DFT results

r2SCAN+rVV10 predicts that a shorted capacitor of wurtzite Al0.67Sc0.33N (0001) between Pt(111) electrodes (8 cation planes thick, ordered alloy with zigzag chains of the rarer cation, fcc Pt strained to fit the film, single domain, with 1/3 O added for each outermost cation at its top interface, polarized toward the top interface) (remark: not checked against measurements) has a mean out-of-plane polar cation–anion displacement δz in the bulk crystal of 0.50 angstrom.